Simulation summary

We ran PBEsol on HSE06 geometries on a complex of substitutional Ti on the Hf site and the H interstitial in ferroelectric orthorhombic HfO₂ (charge -3, spin 1, about C1 symmetry, nucleus: Hf with 7 O at 2.04 to 2.28 Å, 3.51 Å from the atom with the most spin) (remark: the electron may be partly the host's own) and found that its ∫(ρ↑ − ρ↓) dV over the atom's Voronoi cell is 0.006 electrons.

When a C atom (in C5HF6O2; bonded to O and 2 C; one of 2 alike) of reacted hexafluoroacetylacetone (enol) (split into C5HF6O2 (on Zr) and H (on O)) on bare monoclinic ZrO2(-111) (coverage 0.75 per nm²) is calculated with HSE06 ΔSCF on r2SCAN+rVV10 geometries (remark: not checked against measurements; other products may be lower; less sure, as electrons probably drifted into a level that the hole pulls down), the core-level C 1s binding-energy shift (relative to C bonded to O and 2 C in gaseous Hhfac, a mean over 2 such atoms) is -1.34 eV.

We ran HSE06 + transition-state theory with a kT/h prefactor on an O vacancy near the interface of orthorhombic HfO₂(100) on amorphous SiO₂ (1.9 Å into the amorphous SiO2 from interface 1, total charge +1, reaction: Si-H-Si → Si-Si + H on a nearby anion) (remark: one path at one site in one model; not checked against measurements) and found that its common logarithm of the forward rate coefficient in s⁻¹, with zero-point correction, at 125 °C is -6.5, its common logarithm of the forward rate coefficient in s⁻¹, with zero-point correction, at 400 °C is 1.7, its log10 of the ZPE-corrected reverse rate constant in s⁻¹ at 125 °C is -30.0 and its log10 of the ZPE-corrected reverse rate constant in s⁻¹ at 400 °C is -12.3.

When AlI₃* → AlI₂* + I* on Cl-precovered Al/Rh-terminated RhAl(110) (5.9 Cl/nm²) (cell cross-section 1.01 nm^2) is calculated with harmonic transition-state theory on RPBE//rev-vdW-DF2 (remark: an adsorbate has partly split; a ligand has nearly left the adsorbed molecule; the saddle has no imaginary mode on a rigid slab; may be too fast, as any rise to the separated fragments isn't counted), the log10 of the forward rate coefficient in s⁻¹ at 200 °C is 8.4, the log10 of the forward rate coefficient in s⁻¹ at 300 °C is 9.1 and the log10 of the forward rate coefficient in s⁻¹ at 400 °C is 9.6.

We ran LAK on r2SCAN geometries on an O atom (bonded to 1 In and 3 Zn; 3.76 Å from the defect) at an O vacancy (charge +2; the missing O was bonded to 3 In and 1 Zn; nearest metals In at 2.3 Å, In at 2.4 Å, In at 2.7 Å, Zn at 2.8 Å and Zn at 3.2 Å) in a-In-Zn-O (cation ratio In:Zn = 1:5) (remark: such values missed their lab check; a learned potential made the glass) and found that its ¹⁷O QCC (C_Q) is 2.74 MHz.

When V_N near the interfaces of Si₃N₄ on polar-terminated GaN (1.4 Å into the GaN from its (0001) gallium-face interface with Si₃N₄ (interface 1)) is calculated with HISS (remark: one site in one model; a lower state of another sort isn't counted; the same calculation in HSE06 missed its lab check), the E(0/-1) − E_V, with E_V of GaN is 3.72 eV.

When wurtzite GaN with 8.33% Sr and 8.33% Sn on the cation sublattice (zero stress, single Ga₄₀Sr₄Sn₄N₄₈ SQS, monodomain state) is calculated with r2SCAN+rVV10, the e33 (clamped-ion) is -0.80 C/m², the internal-strain contribution to the piezoelectric constant e33 is 1.58 C/m² and the clamped-ion elastic constant C33 is 400 GPa.

We ran HSE06-D3(BJ)//r2SCAN+rVV10 with a ωB97M-V cluster correction on the etch step (*Ge)GeI3 → *GeI + GeI2(g) (GeI2 leaving; once the site has reacted with 2 HI) on mono-H-terminated Ge(111), one H per top-layer Ge (1.25 nm^2 surface supercell) (remark: not checked against measurements) and found that its reaction energy with the adsorbed products as the final state is 0.14 eV.

We ran HSE06 ΔSCF on an In atom (bonded to 4 O at 2.06 to 2.22 Å and 1 N at 2.16 Å; bonded to the added N; 6.4 Å into the amorphous In3GaZn2O8 from the interface) at an O vacancy with added N (charge -1; 6.8 Å into the amorphous In3GaZn2O8 from the interface) in a stack of a-Al₂O₃-coated a-In₃GaZn₂O₈ (remark: atoms' shifts narrowly missed their lab check; one small model of the interface; includes a wider rearrangement of the stack) and found that its In 3d core-level shift relative to the same atom in the defect-free structure is -0.27 eV.

We ran binary-encounter-Bethe (BEB) theory on G0W0 levels//ωB97X-D3(BJ) on gaseous CH2FI (name: fluoroiodomethane) (remark: this method missed its lab check) and found that its peak electron-impact total ionization cross section (TICS) is 8.86 Å².

We ran r2SCAN on a Ga atom (bonded to 4 O; 3.84 Å from the defect) at an O vacancy holding one H (charge -1; as H on metal; the missing O was bonded to 2 Ga and 1 Zn; nearest metals Ga at 1.4 Å, Ga at 1.6 Å, Zn at 1.7 Å, Zn at 3.2 Å and Zn at 3.3 Å) in amorphous Ga-Zn oxide (Ga:Zn = 1:5) (remark: not checked against measurements; a learned potential made the glass; it may ionize in a larger cell; metals trap two of the electrons, and in HSE06 such forms are almost never as stable as charge +1; without the cell's charged background, about 0.2 eV higher per unit of positive charge; with the core hole its sign may differ) and found that its Ga 1s XPS binding energy shift (initial-state approximation) referenced to the mean of all Ga sites in the defect-free film is 0.18 eV and its initial-state Ga 1s core-level binding energy shift relative to the same atom in the defect-free structure is -0.06 eV.

When C₂H₄ adsorbed on the Hf/N-terminated HfN(100) surface is calculated with rev-vdW-DF2 (remark: this method missed its lab check), the adsorption energy E_ads (negative = bound) is -0.98 eV and the formation energy relative to CH₄(g) and H₂(g) is 1.37 eV.

We ran HSE06 on r2SCAN geometries on V on Al's site at the threading edge (a-type) dislocation in AlN in P63mc (Burgers vector 1/3⟨11-20⟩, line along [0001], glide plane (1-100), core structure: 4 ring, one defect per 10.0 Å of line) (remark: the same calculation in r2SCAN missed its lab check in Si; the clean core has a lower form, which was corrected for) and found that its E_b to the dislocation (E_b > 0 attractive), E_F − E_VBM = 0.5 eV is 1.22 eV and its E_b to the dislocation (E_b > 0 attractive), E_F − E_VBM = 3.72 eV is 1.74 eV.

We ran HSE06 on an O vacancy with extra F near the Si(001)/SiO₂ interface, model 3 (within non-crystalline SiO₂, 5.6 Å from interface no. 1) (remark: one site in one model; not checked against measurements) and found that its F binding energy (positive if bound) relative to interstitial F 5.2 Å into amorphous SiO₂, Fermi level at the VBM of Si is 2.94 eV, its F binding energy (positive if bound) relative to interstitial F 5.2 Å into amorphous SiO₂, Fermi level at mid-gap of Si is 1.81 eV and its fluorine binding energy relative to the interstitial 5.2 Å inside amorphous SiO₂, with the Fermi level at the silicon conduction band minimum (positive if bound) is 0.80 eV.

We ran HSE06 on an O vacancy holding one H (charge 0; as H on metal; the missing O was bonded to 2 Ga and 1 Zn; nearest metals Ga at 1.6 Å, Ga at 1.9 Å, Zn at 2.3 Å, Ga at 3.0 Å and Ga at 3.3 Å) in a-Ga-Zn-O (cation ratio Ga:Zn = 5:1) (remark: not checked against measurements; a learned potential made the glass) and found that its energy relative to the average of the two neighboring charge states (positive if this form is never stable) is 0.92 eV.

We ran r2SCAN on interstitial H near the interface between nitrided SiO₂ and the (112̄0) face of 4H-SiC (depth of 1.4 Å in amorphous SiO₂ from interface 1, 1 N neighbor(s) in charge state +1, 1 Si neighbor(s) in charge state -1) (remark: one site in one model; its depth differs with its charge; the same calculation in HSE06 missed its lab check) and found that its thermodynamic transition level ε(+1/-1) relative to the 4H-SiC valence band maximum is 2.16 eV.

When an intermediate in the gas-phase exchange of ligands between ZrF₄ and SiH₂Cl₂ to give ZrHF₃ and SiHCl₂F (singlet state, old and new bonds both present) is calculated with ωB97X-D3(BJ), the Zr-F internuclear distance for the bond broken in going from reactants to products is 2.35 Å, the MBO(Zr–F) for the bond broken during the reaction is 0.21, the Si-H internuclear distance for the bond broken in going from reactants to products is 1.69 Å, the MBO(Si–H) for the bond broken during the reaction is 0.51, the r_Zr–H (bond formed during the reaction) is 1.98 Å and the Mayer bond order of the Zr–H bond formed in the reaction is 0.42.

We ran r2SCAN+rVV10 on the reaction InMe3 → InMe2* + Me* (dissociative adsorption) on clean GaAs(110) (periodic surface cell, 1.35 nm²) (remark: not checked against measurements) and found that its adsorption energy before reaction (negative if bound) is -1.16 eV and its energy of the product relative to the separated reactants is -1.81 eV.

When Ce-doped polar orthorhombic HfO₂ (Pca2₁) with Ce on 12.5% of cation sites (-2% biaxially strained (001) film, disorder represented by a single Hf₂₈Ce₄O₆₄ SQS, concerted polarization flip via Pbcm as the oxygens pass between cations from one side of their plane to the other) is calculated with LDA (remark: not checked against measurements), the relative energy of the reversed state (initial state = 0, dopants not redistributed) is -0.2 meV per formula unit and the spontaneous polarization P_s (half the switched charge along c) is 72.5 μC cm⁻².

When the aqueous cleavage of the Si-C bond of Si(OSiH3)(OH)2-CH3 (a cluster model of a low-k organosilicate) by HF with H3O⁺ (3 further explicit waters, etchant at 1 mol/L, its parts already together, associative path) is calculated with ωB97M-V/C-PCM//B3LYP-D4 (remark: this method missed its lab check; the change with temperature is unreliable), the per-bond log10 TST rate (rate in s⁻¹) for 1 M preassociated etchant at T = 80 °C is -12.0.

We ran r2SCAN+rVV10 on an isolated titanium adatom supported on monolayer hexagonal BN (remark: this method missed its lab check on barriers) and found that its adatom migration barrier for hopping in the most favorable direction is 0.193 eV.

When atomic I adsorbed on Si-terminated C54-TiSi2(111) precovered with 1.7 C6H6 per nm² (1.82 nm² cell) is calculated with RPBE//rev-vdW-DF2 (remark: the same calculation in rev-vdW-DF2 missed its lab check on clean surfaces), the adsorption energy E_ads (negative = bound) is -1.94 eV.

We ran ωB97M-V//ωB97X-D3(BJ) on the gas-phase ion-pair formation e⁻ + Sn(Me-amd)2 → Sn(Me-amd)⁺ + Me-amd⁻ + e⁻ (Me-amd: N,N'-dimethylacetamidinato) (remark: not checked against measurements) and found that its thermochemical threshold E_th(0 K) is 7.05 eV.

When the reaction SiBr2I2* → SiBr2I* + I* on Si-terminated TiSi(210) (axes b < c < a) is calculated with harmonic transition-state theory on r2SCAN+rVV10//rev-vdW-DF2 (remark: the same calculation in rev-vdW-DF2 missed its lab check on barriers; an adsorbate has partly split; it probably has a faster way to split; no saddle, as the path falls straight to the products; further bonds break past the saddle), the log10 of the forward rate coefficient in s⁻¹ at 200 °C is 11.2, the log10 of the forward rate coefficient in s⁻¹ at 300 °C is 11.4 and the log10 of the forward rate coefficient in s⁻¹ at 400 °C is 11.5.